First-principles data

Formula, System, Functional, Remark, Reaction enthalpy at 298 K [eV]
the reaction 1/4 [CuCl]4(g) + 1/2 H2(g) → Cu(s) + HCl(g), -, ωB97M(2) with measured sublimation enthalpies, the same calculation in ωB97M-V missed its lab check, 0.22
the reaction 2 Ni(CH2CHCH2)Cp(g) + SiHCl3(g) + 3 H2(g) → Ni2Si(s) + 2 CpH(g) + 2 CH3CHCH2(g) + 3 HCl(g), -, ωB97M-V with measured sublimation enthalpies and rev-vdW-DF2's formation energy of the solid, this method missed its lab check, -2.50
reaction Ir(EtCp)(chd)(g) + 29/2 O2(g) → Ir(s) + 13 CO2(g) + 11/2 H2(g) + 3 H2O(g), "chd: 1,3-cyclohexadiene", ωB97M-V with measured sublimation enthalpies, this method missed its lab check, -60.98
reaction Ru(EtCp)(dmpd)(g) + 4 CH3CH(CH3)OH(g) → Ru(s) + 4 CH3C(CH3)O(g) + 7 C2H4(g), "dmpd: 2,4-dimethylpentadienyl", ωB97M-V with measured sublimation enthalpies, this method missed its lab check, 4.52
the reaction Rh(CH2CHCH2)(CO)2(g) + Al(CH3)3(g) + 4/3 H2(g) → RhAl(s) + 11/9 CH3CHCH2(g) + 2 CO(g) + 7/3 CH4(g), -, CCSD(T) with measured sublimation enthalpies and rev-vdW-DF2's formation energy of the solid, -, -3.38
the reaction Rh(cod)Cp(g) + 69/2 H2O2(g) → Rh(s) + 13 CO2(g) + 43 H2O(g), "cod: 1,5-cyclooctadiene", CCSD(T) with measured sublimation enthalpies, -, -114.70
heterogeneous reaction WO2Cl2(gas) + 5 SiH4(gas) → WSi2(solid) + SiCl2(gas) + 2 SiO(gas) + 10 H2(gas), -, ωB97M(2) with measured sublimation enthalpies and rev-vdW-DF2's formation energy of the solid, the same calculation in ωB97M-V missed its lab check, 1.87
reaction TiCl4(g) + Si2Cl6(g) + 5 H2(g) → TiSi2(s) + 10 HCl(g), -, ωB97M-V with measured sublimation enthalpies and rev-vdW-DF2's formation energy of the solid, this method missed its lab check, 6.34
reaction Mo(acac)3(g) + 9/2 N2H4(g) → Mo(s) + 9 HCN(g) + 6 CO(g) + 15 H2(g), acac: acetylacetonate, ωB97M(2) with measured sublimation enthalpies, the same calculation in ωB97M-V missed its lab check, 13.91
reaction Ni(tmeda)Cl2(g) + 3/2 Si2H6(g) → NiSi2(s) + tmeda(g) + SiCl2(g) + 9/2 H2(g), tmeda: tetramethylethylenediamine, CCSD(T) with measured sublimation enthalpies and rev-vdW-DF2's formation energy of the solid, -, -0.40
the reaction 3 IrCp(CO)2(g) + 5 SiH4(g) → Ir3Si5(s) + 3 CpH(g) + 6 CO(g) + 17/2 H2(g), -, ωB97M-V with measured sublimation enthalpies and rev-vdW-DF2's formation energy of the solid, this method missed its lab check, -3.44
reaction Ru(chd)(CO)3(g) + SiHCl3(g) → RuSi(s) + C6H6(g) + 3 CO(g) + 3 HCl(g), "chd: 1,3-cyclohexadiene", ωB97M(2) with measured sublimation enthalpies and rev-vdW-DF2's formation energy of the solid, the same calculation in ωB97M-V missed its lab check, 3.01
reaction Ru(tmm)(CO)3(g) + 6 AlH3(N(CH3)3)(g) → RuAl6(s) + CH3C(CH2)CH3(g) + 6 N(CH3)3(g) + 3 CO(g) + 8 H2(g), tmm: trimethylenemethane, ωB97M-V with measured sublimation enthalpies and rev-vdW-DF2's formation energy of the solid, this method missed its lab check, -1.29
Ta(CH3)3Cl2(g) + 9/4 SiH3CH3(g) → TaSi2(s) + 1/4 SiCl2(g) + 21/4 CH4(g) + 3/2 HCl(g), -, ωB97M(2) with measured sublimation enthalpies and rev-vdW-DF2's formation energy of the solid, the same calculation in ωB97M-V missed its lab check, -3.02
reaction 2 Co(CH2CHCH2)(CO)3(g) + 1/2 Si2Cl6(g) + 5/2 H2(g) → Co2Si(s) + 3/2 CH3CHCH2(g) + 3/4 C2H4(g) + 6 CO(g) + 3 HCl(g), -, ωB97M-V with measured sublimation enthalpies and rev-vdW-DF2's formation energy of the solid, this method missed its lab check, 0.27
overall reaction Pt(CH2CHCH2)2(g) + (1/3) Si3H8(g) = PtSi(s) + 2 CH3CHCH2(g) + (1/3) H2(g), -, ωB97M(2) with measured sublimation enthalpies and rev-vdW-DF2's formation energy of the solid, the same calculation in ωB97M-V missed its lab check, -3.44
reaction Ti(C6H6)2(g) + 3 Al(C2H5)3(g) → Al3Ti(s) + 2 C6H6(g) + 9 C2H4(g) + 9/2 H2(g), -, ωB97M(2) with measured sublimation enthalpies and rev-vdW-DF2's formation energy of the solid, the same calculation in ωB97M-V missed its lab check, 5.92
"reaction Mo(CO)6(g) + 4 SiH3Cl(g) → MoSi2(s) + 2 SiCl2(g) + 6 CO(g) + 6 H2(g), per Mo(CO)6 consumed", -, ωB97M(2) with measured sublimation enthalpies and rev-vdW-DF2's formation energy of the solid, the same calculation in ωB97M-V missed its lab check, 4.16
the reaction 2 CoCp2(g) + 9 AlH3(N(CH3)3)(g) → Co2Al9(s) + 9 N(CH3)3(g) + 10 C2H4(g) + 7/2 H2(g), -, ωB97M-V with measured sublimation enthalpies and rev-vdW-DF2's formation energy of the solid, this method missed its lab check, -3.89
reaction Ti(C6H6)2(g) + 2 Al(CH3)2Cl(g) + 39/2 H2(g) → TiAl(s) + Al(CH3)Cl2(g) + 15 CH4(g), -, ωB97M-V with measured sublimation enthalpies and rev-vdW-DF2's formation energy of the solid, this method missed its lab check, -14.70
reaction 2 RuCp2(g) + 3 SiH3N(CH3)2(g) → Ru2Si3(s) + 3 CH3NCH2(g) + 10 C2H2(g) + 6 H2(g), -, CCSD(T) with measured sublimation enthalpies and rev-vdW-DF2's formation energy of the solid, -, 19.43
reaction 3 Rh(C2H4)2Cp(g) + 4/3 Si3H8(g) → Rh3Si4(s) + 3 CpH(g) + 6 C2H4(g) + 23/6 H2(g), -, CCSD(T) with measured sublimation enthalpies and rev-vdW-DF2's formation energy of the solid, -, -5.76
reaction Co(acac)3(g) + 15/2 H2(g) → Co(s) + 6 CO(g) + 9 CH4(g), acac: acetylacetonate, ωB97M-V with measured sublimation enthalpies, this method missed its lab check, -2.14
formation of solid tantalum from Ta(CH3O)5(g) and 5 AlI3(g) with release of 5 Al(CH3O)I2(g) and 5/2 I2(g), -, ωB97M(2) with measured sublimation enthalpies, the same calculation in ωB97M-V missed its lab check, 4.93
reaction Ta((CH3)3CN)(N(CH3)2)3(g) + 3 AlH3(N(CH3)3)(g) → Al3Ta(s) + (CH3)3CNH2(g) + 3 N(CH3)3(g) + 3 CH3NCH2(g) + 5 H2(g), -, CCSD(T) with measured sublimation enthalpies and rev-vdW-DF2's formation energy of the solid, -, 3.03
reaction IrF6(g) + 7 AlI3(g) → IrAl(s) + 6 AlFI2(g) + 9/2 I2(g), -, ωB97M-V with measured sublimation enthalpies and rev-vdW-DF2's formation energy of the solid, this method missed its lab check, -7.76
the reaction 2 Ir(Me-amd)(CO)2(g) + 11 AlH3(N(CH3)3)(g) → Ir2Al9(s) + 2 AlH2(Me-amd)(g) + 11 N(CH3)3(g) + 4 CO(g) + 29/2 H2(g), "Me-amd: N,N'-dimethylacetamidinate", ωB97M(2) with measured sublimation enthalpies and rev-vdW-DF2's formation energy of the solid, the same calculation in ωB97M-V missed its lab check, -2.88
reaction 2 TaCl5(g) + 11 Al(CH3)3(g) → Ta2Al(s) + 10 Al(CH3)2Cl(g) + 13 CH3(g), -, CCSD(T) with measured sublimation enthalpies and rev-vdW-DF2's formation energy of the solid, -, 15.98
"reaction RuCl2(CO)3(g) + 4 Al(CH3)3(g) → RuAl2(s) + 2 Al(CH3)2Cl(g) + 3 CO(g) + 8 CH3(g), per RuCl2(CO)3 consumed", -, ωB97M-V with measured sublimation enthalpies and rev-vdW-DF2's formation energy of the solid, this method missed its lab check, 10.24
NbCl5(g) + 13/4 SiH2Cl2(g) → NbSi2(s) + 5/4 SiCl4(g) + 13/2 HCl(g), -, ωB97M(2) with measured sublimation enthalpies and rev-vdW-DF2's formation energy of the solid, the same calculation in ωB97M-V missed its lab check, 1.70
reaction Cu(P(CH3)3)(acac)(g) + 3 Al(CH3)3(g) → CuAl2(s) + Al(acac)(CH3)2(g) + P(CH3)3(g) + 7/16 CH2CCHCCH(g) + 77/16 CH4(g), acac: acetylacetonate, ωB97M-V with measured sublimation enthalpies and rev-vdW-DF2's formation energy of the solid, this method missed its lab check, -2.95
the reaction CoH(PF3)4(g) + SiH4(g) → CoSi(s) + 4 PF3(g) + 5/2 H2(g), -, ωB97M-V with measured sublimation enthalpies and rev-vdW-DF2's formation energy of the solid, this method missed its lab check, -0.56